DFT results

crystal & case & theory & remark & thermochemical threshold at 0 K [eV] \\
\hline
gas-phase dissociative ionization e⁻ + SiMe2(OMe) → SiMe(OMe) + CH3⁺ + 2 e⁻ & - & PBE0-D3(BJ)//ωB97X-D3(BJ) & not checked against measurements & 12.32 \\
gas-phase dissociative electron attachment e⁻ + SiCl2(OMe) → SiCl2⁻ + OCH3 & - & PBE0-D3(BJ)//ωB97X-D3(BJ) & not checked against measurements & 1.70 \\
the gas-phase dissociative electron attachment e⁻ + SeMe2 → SeMe + CH3⁻ & - & ωB97M-V//ωB97X-D3(BJ) & not checked against measurements & 2.54 \\
dissociative electron attachment to gas-phase CoBr(CO) producing CoBr⁻ and CO & - & r2SCAN-D4//ωB97X-D3(BJ) & not checked against measurements; a ground state's spin is unsure & 0.67 \\
gas-phase dissociative electron attachment e⁻ + CH2FCH=CH2 → allyl + F⁻ & parent molecule: 3-fluoropropene, allyl: allyl radical & r2SCAN-D4//ωB97X-D3(BJ) & not checked against measurements & 0.63 \\
gas-phase NH$_{2}$⁺ formation via e⁻ + GeF$_{2}$(NH$_{2}$)$_{2}$ → GeF$_{2}$(NH$_{2}$) + NH$_{2}$⁺ + 2e⁻ & - & PBE0-D3(BJ)//ωB97X-D3(BJ) & not checked against measurements & 14.76 \\
gas-phase EI fragmentation pathway WCl$_{4}$(OH) + e⁻ → WCl$_{3}$(OH) + Cl⁺ + 2e⁻ & - & B2GP-PLYP-D3(BJ)//ωB97X-D3(BJ) & not checked against measurements & 16.17 \\
gas-phase ion-pair formation e⁻ + GaMe(OtBu) → Ga(OtBu)⁺ + CH3⁻ + e⁻ & - & ωB97M-V//ωB97X-D3(BJ) & not checked against measurements & 9.58 \\
dissociative electron attachment to gas-phase SiHF$_{2}$Cl yielding SiHFCl⁻ + F & - & B2GP-PLYP-D3(BJ)//ωB97X-D3(BJ) & not checked against measurements & 4.81 \\
gas-phase dissociative electron attachment e⁻ + nBu → nPr + CH2⁻ & parent molecule: butyl radical & ωB97M-V//ωB97X-D3(BJ) & not checked against measurements & 3.55 \\
gas-phase reaction e + AlF → F⁺ + Al + 2e & - & CCSD(T)//ωB97X-D3(BJ) & not checked against measurements & 24.28 \\
the gas-phase dissociative electron attachment e⁻ + Ir(hfac)(cod) → Ir(cod) + hfac⁻ & cod: 1,5-cyclooctadiene, hfac: hexafluoroacetylacetonato & B2GP-PLYP-D3(BJ)//ωB97X-D3(BJ) & not checked against measurements & 1.55 \\
electron-impact ion-pair formation from gas-phase HfCl$_{3}$(NiPr$_{2}$) giving rearranged HfCl$_{2}$(NiPr$_{2}$)⁺ and Cl⁻ & - & B2GP-PLYP-D3(BJ)//ωB97X-D3(BJ) & not checked against measurements & 7.98 \\
dissociative attachment process e + PtOBr$_{2}$ → O⁻ + PtBr$_{2}$ in the gas phase & - & r2SCAN-D4//ωB97X-D3(BJ) & not checked against measurements; a ground state's spin is unsure & 1.50 \\
the gas-phase dissociative ionization e⁻ + NbF5(CO) → NbF5 + CO⁺ + 2 e⁻ & - & ωB97M-V//ωB97X-D3(BJ) & not checked against measurements & 14.53 \\
the gas-phase dissociative electron attachment e⁻ + TiCl(OMe)3 → TiCl(OMe)2⁻ + OCH3 & - & r2SCAN-D4//ωB97X-D3(BJ) & not checked against measurements; a ground state's spin is unsure & 3.64 \\